{"compound": "tetragonal CdGa2SnAs4", "space_group": "I-42m", "system": "at 300 K", "method": "r2SCAN+rVV10", "frequency at which the normalised accumulated lattice thermal conductivity for 100 nm crystallites reaches 50% [cm⁻¹]": 58, "frequency at which the normalised accumulated lattice thermal conductivity for 100 nm crystallites reaches 90% [cm⁻¹]": 133}
{"compound": "scheelite-type CaSeO4", "system": "at 600 K", "method": "r²SCAN", "frequency at which the normalised accumulated lattice thermal conductivity for 100 nm crystallites reaches 50% [cm⁻¹]": 93, "frequency at which the normalised accumulated lattice thermal conductivity for 100 nm crystallites reaches 90% [cm⁻¹]": 235}
{"compound": "Sr2ZnBiSb", "space_group": "Cmc21", "system": "at 600 K", "method": "r2SCAN+rVV10", "frequency at which the normalised accumulated lattice thermal conductivity for 100 nm crystallites reaches 50% [cm⁻¹]": 31, "frequency at which the normalised accumulated lattice thermal conductivity for 100 nm crystallites reaches 90% [cm⁻¹]": 103}
{"compound": "GaRhF6", "space_group": "R-3", "system": "at 300 K", "method": "r²SCAN", "frequency at which the normalised accumulated lattice thermal conductivity for 100 nm crystallites reaches 50% [cm⁻¹]": 93, "frequency at which the normalised accumulated lattice thermal conductivity for 100 nm crystallites reaches 90% [cm⁻¹]": 198}
{"compound": "monoclinic Ca2HfSnO6", "space_group": "P2_1/c", "system": "at 300 K", "method": "r²SCAN", "frequency at which the normalised accumulated lattice thermal conductivity for 100 nm crystallites reaches 50% [cm⁻¹]": 82, "frequency at which the normalised accumulated lattice thermal conductivity for 100 nm crystallites reaches 90% [cm⁻¹]": 276}
{"compound": "orthorhombic TiOF2", "space_group": "C222_1", "system": "at 600 K", "method": "r2SCAN+rVV10", "frequency at which the normalised accumulated lattice thermal conductivity for 100 nm crystallites reaches 50% [cm⁻¹]": 88, "frequency at which the normalised accumulated lattice thermal conductivity for 100 nm crystallites reaches 90% [cm⁻¹]": 752}
{"compound": "SrCa2As2", "space_group": "P-3m1", "system": "at 600 K", "method": "r2SCAN+rVV10", "frequency at which the normalised accumulated lattice thermal conductivity for 100 nm crystallites reaches 50% [cm⁻¹]": 65, "frequency at which the normalised accumulated lattice thermal conductivity for 100 nm crystallites reaches 90% [cm⁻¹]": 123}
{"compound": "trigonal SrRuOsO6", "space_group": "P312", "system": "at 600 K", "method": "r²SCAN", "frequency at which the normalised accumulated lattice thermal conductivity for 100 nm crystallites reaches 50% [cm⁻¹]": 67, "frequency at which the normalised accumulated lattice thermal conductivity for 100 nm crystallites reaches 90% [cm⁻¹]": 210}
{"compound": "tetragonal EuBr2", "space_group": "P4/n", "system": "at 300 K", "method": "r2SCAN+rVV10", "frequency at which the normalised accumulated lattice thermal conductivity for 100 nm crystallites reaches 50% [cm⁻¹]": 25, "frequency at which the normalised accumulated lattice thermal conductivity for 100 nm crystallites reaches 90% [cm⁻¹]": 112}
{"compound": "hexagonal Cs3V2Br9", "space_group": "P6_3/mmc", "system": "at 300 K", "method": "r2SCAN+U+rVV10", "frequency at which the normalised accumulated lattice thermal conductivity for 100 nm crystallites reaches 50% [cm⁻¹]": 26, "frequency at which the normalised accumulated lattice thermal conductivity for 100 nm crystallites reaches 90% [cm⁻¹]": 64}
{"compound": "melilite-type Eu2MgSi2O7", "system": "at 600 K", "method": "r²SCAN", "frequency at which the normalised accumulated lattice thermal conductivity for 100 nm crystallites reaches 50% [cm⁻¹]": 52, "frequency at which the normalised accumulated lattice thermal conductivity for 100 nm crystallites reaches 90% [cm⁻¹]": 497}
{"compound": "PdF3", "space_group": "P321", "system": "at 300 K", "method": "r²SCAN", "frequency at which the normalised accumulated lattice thermal conductivity for 100 nm crystallites reaches 50% [cm⁻¹]": 48, "frequency at which the normalised accumulated lattice thermal conductivity for 100 nm crystallites reaches 90% [cm⁻¹]": 144}
{"compound": "Cu2InAlS4", "space_group": "I-42m", "system": "at 300 K", "method": "r²SCAN", "frequency at which the normalised accumulated lattice thermal conductivity for 100 nm crystallites reaches 50% [cm⁻¹]": 49, "frequency at which the normalised accumulated lattice thermal conductivity for 100 nm crystallites reaches 90% [cm⁻¹]": 91}
{"compound": "rhombohedral Mg2ScCr3S8", "space_group": "R-3m", "system": "at 300 K", "method": "r²SCAN", "frequency at which the normalised accumulated lattice thermal conductivity for 100 nm crystallites reaches 50% [cm⁻¹]": 83, "frequency at which the normalised accumulated lattice thermal conductivity for 100 nm crystallites reaches 90% [cm⁻¹]": 220}
{"compound": "CuWO4", "space_group": "P-1", "system": "at 600 K", "method": "r²SCAN", "frequency at which the normalised accumulated lattice thermal conductivity for 100 nm crystallites reaches 50% [cm⁻¹]": 53, "frequency at which the normalised accumulated lattice thermal conductivity for 100 nm crystallites reaches 90% [cm⁻¹]": 281}
{"compound": "triclinic NiU3O10", "space_group": "P-1", "system": "at 600 K", "method": "r2SCAN+U", "frequency at which the normalised accumulated lattice thermal conductivity for 100 nm crystallites reaches 50% [cm⁻¹]": 62, "frequency at which the normalised accumulated lattice thermal conductivity for 100 nm crystallites reaches 90% [cm⁻¹]": 450}
{"compound": "epsilon-Co3N", "system": "at 300 K", "method": "r²SCAN", "frequency at which the normalised accumulated lattice thermal conductivity for 100 nm crystallites reaches 50% [cm⁻¹]": 118, "frequency at which the normalised accumulated lattice thermal conductivity for 100 nm crystallites reaches 90% [cm⁻¹]": 212}
{"compound": "orthorhombic CsEr2Ag3Te5", "space_group": "Cmcm", "system": "at 300 K", "method": "r2SCAN+rVV10", "frequency at which the normalised accumulated lattice thermal conductivity for 100 nm crystallites reaches 50% [cm⁻¹]": 24, "frequency at which the normalised accumulated lattice thermal conductivity for 100 nm crystallites reaches 90% [cm⁻¹]": 64}
{"compound": "Ba3Fe2NbO9", "space_group": "P-3m1", "system": "at 300 K", "method": "r2SCAN+U", "frequency at which the normalised accumulated lattice thermal conductivity for 100 nm crystallites reaches 50% [cm⁻¹]": 89, "frequency at which the normalised accumulated lattice thermal conductivity for 100 nm crystallites reaches 90% [cm⁻¹]": 294}
{"compound": "trigonal YAg2InO4", "space_group": "P-3m1", "system": "at 600 K", "method": "r²SCAN", "frequency at which the normalised accumulated lattice thermal conductivity for 100 nm crystallites reaches 50% [cm⁻¹]": 100, "frequency at which the normalised accumulated lattice thermal conductivity for 100 nm crystallites reaches 90% [cm⁻¹]": 244}
{"compound": "monoclinic KBPO4F", "space_group": "Cc", "system": "at 300 K", "method": "r²SCAN", "frequency at which the normalised accumulated lattice thermal conductivity for 100 nm crystallites reaches 50% [cm⁻¹]": 213, "frequency at which the normalised accumulated lattice thermal conductivity for 100 nm crystallites reaches 90% [cm⁻¹]": 562}
{"compound": "GeSe", "space_group": "R-3m", "system": "at 300 K", "method": "r2SCAN+rVV10", "frequency at which the normalised accumulated lattice thermal conductivity for 100 nm crystallites reaches 50% [cm⁻¹]": 63, "frequency at which the normalised accumulated lattice thermal conductivity for 100 nm crystallites reaches 90% [cm⁻¹]": 113}
{"compound": "tetragonal Ag2InBS4", "space_group": "I-4", "system": "at 300 K", "method": "r²SCAN", "frequency at which the normalised accumulated lattice thermal conductivity for 100 nm crystallites reaches 50% [cm⁻¹]": 41, "frequency at which the normalised accumulated lattice thermal conductivity for 100 nm crystallites reaches 90% [cm⁻¹]": 165}
{"compound": "BaLaCuSe3", "space_group": "Pnma", "system": "at 300 K", "method": "r2SCAN+rVV10", "frequency at which the normalised accumulated lattice thermal conductivity for 100 nm crystallites reaches 50% [cm⁻¹]": 43, "frequency at which the normalised accumulated lattice thermal conductivity for 100 nm crystallites reaches 90% [cm⁻¹]": 113}
{"compound": "double perovskite Sr2CoUO6", "system": "at 600 K", "method": "r2SCAN+U", "frequency at which the normalised accumulated lattice thermal conductivity for 100 nm crystallites reaches 50% [cm⁻¹]": 65, "frequency at which the normalised accumulated lattice thermal conductivity for 100 nm crystallites reaches 90% [cm⁻¹]": 491}
{"compound": "Mg3Ni5O8", "space_group": "R-3m", "system": "at 600 K", "method": "r2SCAN+U", "frequency at which the normalised accumulated lattice thermal conductivity for 100 nm crystallites reaches 50% [cm⁻¹]": 122, "frequency at which the normalised accumulated lattice thermal conductivity for 100 nm crystallites reaches 90% [cm⁻¹]": 320}
{"compound": "KNiP3O9", "space_group": "R3", "system": "at 300 K", "method": "r2SCAN+U", "frequency at which the normalised accumulated lattice thermal conductivity for 100 nm crystallites reaches 50% [cm⁻¹]": 77, "frequency at which the normalised accumulated lattice thermal conductivity for 100 nm crystallites reaches 90% [cm⁻¹]": 425}
{"compound": "cubic BaLa2O4", "space_group": "Fd-3m", "system": "at 300 K", "method": "r²SCAN", "frequency at which the normalised accumulated lattice thermal conductivity for 100 nm crystallites reaches 50% [cm⁻¹]": 55, "frequency at which the normalised accumulated lattice thermal conductivity for 100 nm crystallites reaches 90% [cm⁻¹]": 132}
{"compound": "BaMoO3(SeO3)", "space_group": "P21/c", "system": "at 300 K", "method": "r²SCAN", "frequency at which the normalised accumulated lattice thermal conductivity for 100 nm crystallites reaches 50% [cm⁻¹]": 45, "frequency at which the normalised accumulated lattice thermal conductivity for 100 nm crystallites reaches 90% [cm⁻¹]": 347}
{"compound": "pyrite-type GeN2", "space_group": "Pa-3", "system": "at 600 K", "method": "r²SCAN", "frequency at which the normalised accumulated lattice thermal conductivity for 100 nm crystallites reaches 50% [cm⁻¹]": 181, "frequency at which the normalised accumulated lattice thermal conductivity for 100 nm crystallites reaches 90% [cm⁻¹]": 383}
{"compound": "Te2SeO7", "space_group": "Pmn21", "system": "at 300 K", "method": "r2SCAN+rVV10", "frequency at which the normalised accumulated lattice thermal conductivity for 100 nm crystallites reaches 50% [cm⁻¹]": 45, "frequency at which the normalised accumulated lattice thermal conductivity for 100 nm crystallites reaches 90% [cm⁻¹]": 247}
{"compound": "Eu(SeO3)Cl", "space_group": "Pnma", "system": "at 300 K", "method": "r²SCAN", "frequency at which the normalised accumulated lattice thermal conductivity for 100 nm crystallites reaches 50% [cm⁻¹]": 39, "frequency at which the normalised accumulated lattice thermal conductivity for 100 nm crystallites reaches 90% [cm⁻¹]": 159}